First-principles data

ωB97X-D3(BJ) predicts that gaseous Ge(OH)(dmamp)⁻ (doublet, rearranged, anion of: (1-dimethylamino-2-methyl-2-propoxo)(hydroxo)germanium) (remark: the ion is at best metastable) has a shortest Ge–O distance of 1.873 Å and a distance between Ge and N of 4.432 Å.

ωB97X-D3(BJ) predicts that gaseous Ge(OH)(acac)⁺ (doublet, cation of: (acetylacetonato)(hydroxo)germanium) has a min. Ge-O distance (centre to ligand) of 1.741 Å, a maximum Ge–O distance (central atom to ligand) of 1.825 Å, a min ∠O-Ge-O of 97 ° and a largest O–Ge–O bond angle of 106 °.